First-principles data

[r²SCAN with half a core hole] amorphous In-Ga-Zn oxide (In:Ga:Zn = 4:2:3), O atom (neighbours In at 2.12 Å (which has 6 O), In at 2.14 Å (5 O), In at 2.20 Å (6 O), Zn at 2.26 Å (5 O)), defect-free, quenched sample 4, 1 eV broadening, energy scale calibrated to ZnO's measured peak (remark: such values missed their lab check; a learned potential made the glass): E_onset (O K-edge, σ = 0.25 Mb) = 531.34 eV, absorption-weighted mean photon energy ⟨E⟩ at the O K edge from 528 to 548 eV = 538.34 eV, X-ray absorption peak energy E_p (O K edge, 1st of 2 peaks) = 534.1 eV, absorption peak position E_peak at the O K edge (peak 2 of 2) = 538.7 eV
[PBE0-D3(BJ)//ωB97X-D3(BJ)] gas-phase ion-pair formation e⁻ + GeMe2F2 → GeMeF2⁻ + CH3⁺ + e⁻ (remark: not checked against measurements): reaction threshold energy from thermochemistry at 0 K = 11.02 eV